DFT results

At the r2SCAN meta-GGA level, TiMoFe4 (F-43m, cubic) shows a rigidity modulus of 97 GPa and an E-modulus of 242 GPa.